Simulation summary

Ga2AlSb3 [I-4m2]; r²SCAN+rVV10; Pugh ratio (K/G) 1.67; longitudinal wave velocity 4.45 km/s; transverse speed of sound 2.57 km/s; Debye velocity 2.85 km/s; characteristic Debye temperature Θ 277 K; κ_min 0.57 W/mK
MnNb2Ti [I4/mmm, No. 139]; r2SCAN (remark: metallic, and in good metals electrons carry most of the heat); Pugh ratio (K/G) 3.45; longitudinal wave velocity 5.67 km/s; transverse speed of sound 2.59 km/s; Debye velocity 2.92 km/s; characteristic Debye temperature Θ 347 K; κ_min 0.96 W/mK
Mg2RhIrO6 [R3]; r2SCAN; Pugh ratio (K/G) 2.38; longitudinal wave velocity 6.75 km/s; transverse speed of sound 3.50 km/s; Debye velocity 3.92 km/s; characteristic Debye temperature Θ 535 K; κ_min 1.6 W/mK
BiSn4Au3Ba2 [P-4m2, No. 115]; r2SCAN (remark: metallic, and in good metals electrons carry most of the heat); Pugh ratio (K/G) 3.64; longitudinal wave velocity 2.98 km/s; transverse speed of sound 1.33 km/s; Debye velocity 1.51 km/s; characteristic Debye temperature Θ 147 K; κ_min 0.34 W/mK